Simulation summary

BaPb2Sn3O9 (P4/mmm), +4.5% uniaxial strain along [110], other dimensions held
functional: r2SCAN+rVV10
conduction-band effective mass: 0.23 m_0